Simulation summary

RuSiY (space group P4/nmm), neutral point defect V<sub>Si</sub>, 24-atom supercell, elemental reference states | HSE (remark: doubtful: it includes the strain energy of another functional's geometry) | energy of formation 4.54 eV
InOSc<sub>3</sub> (space group Pm-3m), neutral point defect V<sub>O</sub>, 35-atom supercell, elemental reference states | OFR2 (remark: doubtful: it includes the strain energy of another functional's geometry) | energy of formation 6.50 eV
Ta8Ir (space group I4/mmm), neutral Ir-on-Ta antisite (14-fold site), 27-atom cell, Ta-rich | PET-MAD-S 1.6 (machine-learned potential) | energy of formation 0.63 eV
HfMg<sub>2</sub>O<sub>4</sub> (space group I4<sub>1</sub>/amd), neutral point defect V<sub>O</sub>, 28-atom supercell, elemental reference states | SCAN (remark: doubtful: it includes the strain energy of another functional's geometry) | energy of formation 7.24 eV